{"formula": "Na3SbS4", "sg": "I-43m", "xc": "r²SCAN", "orientationally averaged electronic relative permittivity εr,∞": 4.366, "orientationally averaged refractive index in the long-wavelength limit": 2.090, "ne − no": 0.000}